the Ge-on-Si(111) heterointerface was studied in HSE06, where its hole barrier from Ge into Si equals 0.94 eV and its electron barrier from Si into Ge equals 0.35 eV.
the interface between In$_{0.5}$Al$_{0.5}$As and the In$_{0.5}$Ga$_{0.5}$As(001) substrate was studied in HSE06, where its hole barrier from In$_{0.5}$Al$_{0.5}$As into In$_{0.5}$Ga$_{0.5}$As equals -0.21 eV and its electron barrier from In$_{0.5}$Ga$_{0.5}$As into In$_{0.5}$Al$_{0.5}$As equals 0.61 eV.